InPmBa$_2$S$_5$ (space group Cmc2$_1$, No. 36) by r2SCAN+rVV10 => electron density-of-states effective mass 0.36 m_0, N$_c$ at room temperature 5.4e+18 cm^-3, spacing of the two lowest CBs 0.31 eV, hole mass 1.2 m_0, hole DOS effective mass 1.5 m_0, effective density of states in the valence band at room temperature 4.7e+19 cm^-3